At the DFT-r2SCAN level, a 2D sheet of ScAlCl6 (ε_biax = +1.5% in plane) shows a mean electron effective mass of 2.05 electron masses.
At the DFT-HSE06 level, iron monoboride in #187 (-0.75% strain applied along the [1-100] axis) shows a density of states within about 0.2 eV of the Fermi level of 0.270 states/eV per atom, a mean Fermi velocity of 5.732 10⁵ m/s, an energy relative to the unstrained cell of 0.643 meV/atom and a uniaxial stress, positive in tension of -3.503 GPa.
According to DFT-HSE06, Ru2Pt4CoCu in #21 has a calculated band gap of 0.00 eV.
According to optB88-vdW, SnMo2Se4Te2 in #8 (remark: doubtful: it includes the strain energy of another functional's geometry) has a formation energy of -0.24 eV per atom.
At the DFT-r2SCAN level, ErLi2Au3 in #123 (remark: not the ground state) shows a spin polarisation near the Fermi level of -68.84 % and a largest spin moment on one atom of 2.526 μB.
According to TM, Hg3Be5S7Se in #156 (+2.4% biaxial strain parallel to (10-10), zero out-of-plane strain) has a calculated band gap of 0.41 eV.
At the DFT-r2SCAN level, Fe4CoNi15 in P4/mmm (-3% uniaxial strain along [110]) shows a net magnetic moment of 1.28 μB per atom.
According to DFT-HSE06, AuCuBi2O2Se2 in P-4m2 has a volume of 18.1 Å³ per atom.
At the DFT-PBEsol level, Be2Zn2STe3 in #160 shows a calculated band gap of 0.74 eV.
At the PBE0 level, MgHgBe2Te4 in #160 shows a calculated smallest direct gap of 2.328 eV.
At the r2SCAN+D3(BJ) level, In2SeS in #160 shows a lowest optical phonon at the zone centre (negative if imaginary) of 44.32 cm⁻¹.
At the rev-vdW-DF2 level, copper gallium diselenide in #72 shows a hole mass (harmonic mean over directions) of 0.317 m_e. In the lab, CuGaSe2 (I-42d) shows a hole mass of 1.2 m_e.